Calculated properties

Formula, Theory, Remark, Result
Pm-3m RbAu(110) on Fm-3m CaSe(100), r²SCAN+rVV10, -, separation work 0.43 J/m²; closest atomic contact across the interface 3.15 angstrom; dipole-induced potential shift at the interface -0.57 eV
barium ditelluride (101) on top of AlInAs2 (100) [zincblende (110)], r²SCAN+rVV10, -, separation work 0.76 J/m²; closest atomic contact across the interface 2.58 angstrom; dipole-induced potential shift at the interface -0.61 eV
InGaN2 (100) [wurtzite (11-20)] on top of zinc phosphide (001), r²SCAN+rVV10, -, separation work 1.37 J/m²; closest atomic contact across the interface 1.73 angstrom; dipole-induced potential shift at the interface -0.06 eV
Bi(0001) on NbC(001) (rock salt structure), r²SCAN+rVV10, -, "ideal work of separation (W_sep) 0.68 J/m²; min(W_sep, 2γ_metal) 0.62 J/m²; angle of contact 0 degrees; interfacial distance 2.91 angstrom"
Pnma Sb2S3(100) on Pnma Bi2S3(100), r²SCAN+rVV10, -, separation work 0.52 J/m²; closest atomic contact across the interface 3.26 angstrom; dipole-induced potential shift at the interface 0.00 eV
F-43m GaN(110) on Pnnm RuSb2(110), r²SCAN+rVV10, -, separation work 1.67 J/m²; closest atomic contact across the interface 2.12 angstrom; dipole-induced potential shift at the interface 0.60 eV
rhombohedral barium titanate (11-20) on top of calcium cyanamide (11-20), r²SCAN+rVV10, -, separation work 1.20 J/m²; closest atomic contact across the interface 2.16 angstrom; dipole-induced potential shift at the interface 0.58 eV
rhenium (0001) bonded to anti-CdI2-type diniobium carbide (01−12), r²SCAN+rVV10, -, "ideal work of separation (W_sep) 4.06 J/m²; min(W_sep, 2γ_metal) 4.06 J/m²; angle of contact 75 degrees; interfacial distance 2.01 angstrom"
CuBS2 (101) on top of magnesium dititanate (110), r²SCAN+rVV10, -, separation work 0.71 J/m²; closest atomic contact across the interface 1.94 angstrom; dipole-induced potential shift at the interface 0.70 eV
tin (100) bonded to rock salt-type strontium oxide (001), r²SCAN+rVV10, this method failed a lab check: a work of adhesion's change between two substrates, "ideal work of separation (W_sep) 0.67 J/m²; min(W_sep, 2γ_metal) 0.67 J/m²; angle of contact 82 degrees"
Pt3Sn(111) on Ta3N5(110) (pseudobrookite structure), r²SCAN+rVV10, this method failed its lab check, "ideal work of separation (W_sep) 1.61 J/m²; min(W_sep, 2γ_metal) 1.61 J/m²; angle of contact 93 degrees"
P-4m2 Ga2AsP(100) [zincblende (110)] on Fm-3m CaS(100), r²SCAN+rVV10, -, separation work 0.36 J/m²; closest atomic contact across the interface 2.49 angstrom; dipole-induced potential shift at the interface 1.16 eV
Pnma TiSi(210) on R-3c TeO3(01-12), r²SCAN+rVV10, this method failed a lab check: work of separation, separation work 5.68 J/m²
P63cm GdInO3(10-10) on F-43m AlSb(100), r²SCAN+rVV10, -, separation work 1.84 J/m²; closest atomic contact across the interface 1.77 angstrom; dipole-induced potential shift at the interface -1.91 eV
vanadium aluminum carbide (0001) on top of Ga2AsP (100) [zincblende (110)], r²SCAN+rVV10, this method failed a lab check: work of separation, separation work 3.20 J/m²
SrSn (111) on top of neodymium antimonide (100), r²SCAN+rVV10, -, separation work 0.83 J/m²; closest atomic contact across the interface 3.00 angstrom; work function of SrSn minus that of NdSb -0.50 eV